When the gas-phase ion-pair formation e⁻ + AlCl(OiPr) → Al(OiPr)⁺ + Cl⁻ + e⁻ is calculated with PBE0-D3(BJ)//ωB97X-D3(BJ) (remark: not checked against measurements), the minimum energy thermochemically required for the reaction at 0 K is 8.04 eV.

We ran ωB97M-V//ωB97X-D3(BJ) on the gas-phase dissociative electron attachment e⁻ + CoCp(CO)(PH3) → CoCp(PH3)⁻ + CO (remark: not checked against measurements; the double hybrid and the other functionals disagree) and found that its minimum energy thermochemically required for the reaction at 0 K is 1.02 eV.